{"compound": "adsorbate-free Cu(111)", "system": "Cl atom (in Cl3Hf; bonded to Hf; one of 3 alike) of the adsorbed product of the step HfCl4 → HfCl3* + Cl*, θ = 1.14 nm⁻²", "method": "r2SCAN on r2SCAN+rVV10 geometries", "remark": "the product may have lower forms", "Bader atomic charge q(Cl) in the electronic ground state [e]": -0.60, "Cl Bader charge (core-hole state, incl. hole charge) [e]": 0.02, "adsorbate's uptake of Bader electrons in response to core ionisation (overstates the charge transfer)": 0.64}
{"compound": "OH-terminated amorphous SiO2 (4.1 OH nm⁻²)", "system": "Cl atom (in C2H6ClSi; bonded to Si; accepting an H bond from O) of the adsorbed product of the step O-H* + SiMe3Cl → O-SiMe2Cl* + CH4, θ = 0.69 nm⁻²", "method": "r2SCAN on r2SCAN+rVV10 geometries", "remark": "one small patch, and a learned potential made the glass; the surface is metastable, as it has a lower form; the product may have lower forms", "Bader atomic charge q(Cl) in the electronic ground state [e]": -0.76, "Cl Bader charge (core-hole state, incl. hole charge) [e]": 0.01, "adsorbate's uptake of Bader electrons in response to core ionisation (overstates the charge transfer)": 0.11}
{"compound": "alpha-Al2O3", "space_group": "R-3c", "system": "Cl_O–Cl_O pair, charge 0, atom: Cl with 3 Al at 2.12 to 2.30 Å, 1 Cl at 2.66 Å and 4 O at 2.67 to 2.72 Å, part of the defect", "method": "DFT (r2SCAN)", "remark": "leaves out electrons in basins with no nucleus", "ground-state q_Bader(Cl) [e]": -0.87}
{"compound": "zinc-blende GaAs", "system": "Cl_As defect, charge 0, atom: Cl with 4 Ga at 2.41 to 2.98 Å, part of the defect", "method": "DFT (r2SCAN)", "ground-state q_Bader(Cl) [e]": -0.66}
{"compound": "clean RuAl(110)", "system": "Cl atom (in ClGa; bonded to Ga) of reacted GaCl3 (split into ClGa (on Ru) and 2 × Cl (on Al and Ru)), θ = 1.00 nm⁻²", "method": "r2SCAN on r2SCAN+rVV10 geometries", "remark": "other products may be lower; a charge-transfer final state, so the main line may lie higher", "Cl Bader charge (core-hole state, incl. hole charge) [e]": 0.05, "adsorbate's uptake of Bader electrons in response to core ionisation (overstates the charge transfer)": 0.80}
{"compound": "Mo(110), with half a layer of O in threefold hollows (2×1)", "system": "Cl atom (in Cl2Ti; bonded to Ti) of reacted TiCl4 (split into Cl2Ti (on Mo and O) and 2 × Cl (on Mo)), coverage 0.89 per nm²", "method": "r2SCAN on r2SCAN+rVV10 geometries", "remark": "other products may be lower", "Bader atomic charge q(Cl) in the electronic ground state [e]": -0.57, "Cl Bader charge (core-hole state, incl. hole charge) [e]": 0.04, "adsorbate's uptake of Bader electrons in response to core ionisation (overstates the charge transfer)": 0.73}
{"compound": "adsorbate-free Ru(0001)", "system": "Cl atom (bonded to 3 Ru of the surface) of the adsorbed product of the step MoO2Cl2 → MoO2Cl* + Cl*, θ = 0.99 nm⁻²", "method": "r2SCAN on r2SCAN+rVV10 geometries", "remark": "the product may have lower forms", "Bader atomic charge q(Cl) in the electronic ground state [e]": -0.45, "Cl Bader charge (core-hole state, incl. hole charge) [e]": -0.01, "adsorbate's uptake of Bader electrons in response to core ionisation (overstates the charge transfer)": 0.63}
{"compound": "clean TiN(100)", "system": "Cl atom (in ClMoO2; bonded to Mo, and to Ti of the surface) of the adsorbed product of the step MoO2Cl2 → MoO2Cl* + Cl*, θ = 0.86 nm⁻²", "method": "r2SCAN on r2SCAN+rVV10 geometries", "remark": "the product may have lower forms", "Bader atomic charge q(Cl) in the electronic ground state [e]": -0.66, "Cl Bader charge (core-hole state, incl. hole charge) [e]": -0.05, "adsorbate's uptake of Bader electrons in response to core ionisation (overstates the charge transfer)": 0.65}
{"compound": "adsorbate-free W(110)", "system": "Cl atom (bonded to 3 W of the surface) of the adsorbed product of the step MoO2Cl2 → MoO2Cl* + Cl*, θ = 0.88 nm⁻²", "method": "r2SCAN on r2SCAN+rVV10 geometries", "remark": "the product may have lower forms", "Bader atomic charge q(Cl) in the electronic ground state [e]": -0.61, "Cl Bader charge (core-hole state, incl. hole charge) [e]": -0.11, "adsorbate's uptake of Bader electrons in response to core ionisation (overstates the charge transfer)": 0.56}
{"compound": "beta-Si3N4 (0001) (clean surface)", "system": "Cl atom (in Cl3Si; bonded to Si, and to Si of the surface) of reacted SiCl4 (split into Cl3Si (on N and Si) and Cl (on Si)), θ = 0.67 nm⁻²", "method": "r2SCAN on r2SCAN+rVV10 geometries", "remark": "the surface is metastable, as it has a lower form; other products may be lower", "Bader atomic charge q(Cl) in the electronic ground state [e]": -0.75, "Cl Bader charge (core-hole state, incl. hole charge) [e]": -0.05, "adsorbate's uptake of Bader electrons in response to core ionisation (overstates the charge transfer)": 0.23}
{"compound": "adsorbate-free Rh(111)", "system": "Cl atom (bonded to Al) of intact adsorbed AlMeCl2, θ = 1.01 nm⁻²", "method": "r2SCAN on r2SCAN+rVV10 geometries", "Bader atomic charge q(Cl) in the electronic ground state [e]": -0.80, "Cl Bader charge (core-hole state, incl. hole charge) [e]": -0.04, "adsorbate's uptake of Bader electrons in response to core ionisation (overstates the charge transfer)": 0.52}
{"compound": "clean NiAl(110)", "system": "Cl atom (bonded to In, and to Al of the surface; one of 2 alike) of intact adsorbed InCl3, θ = 1.08 nm⁻²", "method": "r2SCAN on r2SCAN+rVV10 geometries", "Bader atomic charge q(Cl) in the electronic ground state [e]": -0.74, "Cl Bader charge (core-hole state, incl. hole charge) [e]": -0.08, "adsorbate's uptake of Bader electrons in response to core ionisation (overstates the charge transfer)": 0.50}